Simulation summary

Compound & Symmetry & Method & Result \\
\hline
tetragonal Ca3Cu2Al2O5S2 & I4/mmm, #139 & the study of doping limits (r2SCAN, against HSE06's band edges) & lowest Fermi level attainable by p-type doping, referenced to the VBM -0.20 eV \\
orthorhombic tellurium(VI) oxide & Pnma, #62 & the study of doping limits (r2SCAN+rVV10, against HSE06's band edges) & lowest Fermi level attainable by p-type doping, referenced to the VBM 1.17 eV; n-type doping limit below the CBM -2.04 eV \\